First-principles data

[LDA] Ge3Si3C in Cm, uniaxial strain ε = -2% along [001]: electronic density of states near the Fermi level (within about 0.4 eV) = 0.069 states/eV per atom
[PBEsol] HfZr2TiSi8 in Amm2: electronic density of states near the Fermi level (within about 0.4 eV) = 0.259 states/eV per atom
[PBE+D3(BJ)] TaWS4 in Cm, uniaxial strain ε = +2.4% along [100] (remark: doubtful: the average over energy may be far from the value at the Fermi level itself, and can even change the other way): electronic density of states near the Fermi level (within about 0.4 eV) = 0.321 states/eV per atom
[LDA] NbW3S8 in P-6m2 (remark: doubtful): electronic density of states near the Fermi level (within about 0.4 eV) = 0.187 states/eV per atom
[WC] HfZr5C3N3 in Cm, at the lattice parameters of HfTi5C3N3: electronic density of states near the Fermi level (within about 0.4 eV) = 0.203 states/eV per atom
[r²SCAN] NdGa3 in Pm-3m: electronic density of states near the Fermi level (within about 0.4 eV) = 0.764 states/eV per atom, maximum atom-resolved spin moment = 3.102 μB
[r2SCAN+D3(BJ)+SOC] Sc3B5N8 in P3m1, at the lattice parameters of Al3B5N8: electronic density of states near the Fermi level (within about 0.4 eV) = 0.237 states/eV per atom
[r²SCAN] ZrTi9Ge6 in Amm2, +1.6% biaxial strain in the (010) plane: electronic density of states near the Fermi level (within about 0.4 eV) = 0.698 states/eV per atom, total energy per atom referenced to zero strain = 6.534 meV/atom, average of the two in-plane principal stresses (tension taken as positive) = 3.932 GPa
[PBEsol] Na2V3S6Te in P-62m, +2.25% shear strain between [0001] and [1-100]: electronic density of states near the Fermi level (within about 0.4 eV) = 0.403 states/eV per atom, total energy per atom referenced to zero strain = 0.209 meV/atom, shear stress σs = 0.165 GPa
[PBEsol] MnPt2Pd9 in P-3m1, at the lattice parameters of MnPt2Ni9 (remark: doubtful): electronic density of states near the Fermi level (within about 0.4 eV) = 1.046 states/eV per atom, spin polarisation of the electronic states near the Fermi level = 10.65 %
[LAK] YFe2 in P63/mmc: electronic density of states near the Fermi level (within about 0.4 eV) = 0.664 states/eV per atom, spin polarisation of the electronic states near the Fermi level = -50.03 %, maximum atom-resolved spin moment = 2.502 μB [measured: YFe2 (MgCu2 type, Fd-3m): ordered moment = 1.77 μB (for Fe)]
[LAK] Ru3Cu2NiAl6 in Cmmm, uniaxial strain ε = -3.6% along [010]: electronic density of states near the Fermi level (within about 0.4 eV) = 0.264 states/eV per atom